Calculated properties

Task: estimate the r2SCAN meta-GGA result for Si on Ga's site next to interstitial F in wurtzite GaN [P63mc] (charge 0, Cs symmetry, local vibrational mode: the 8th highest of 10 found about its light atoms, in a phonon gap) (remark: further local modes may be missing).
Answer: inclination to the c axis of the motion of the silicon atom in the defect 90 deg